{"compound": "N₂SrTi(100)", "space_group": "P4/nmm", "system": "film 13.5 angstroms in thickness", "method": "PBEsol", "surface formation energy [J/m^2]": 1.3}
{"compound": "Au₂V₃(110)", "space_group": "I4/mmm", "system": "film 6.5 angstroms in thickness", "method": "LDA", "theoretical energy gap [eV]": 0.0}